r²SCAN shifted to the HSE06 gap run on rhombohedral Ca3Cd3PdO8 [R-3m] finished: n(0) = 2.06, high-frequency relative permittivity = 4.26, real part of the complex refractive index at 589 nm = 2.13, optical anisotropy Δn in the long-wavelength limit = 0.049, optical anisotropy Δn (589 nm) = 0.056, Abbe number Vd = 21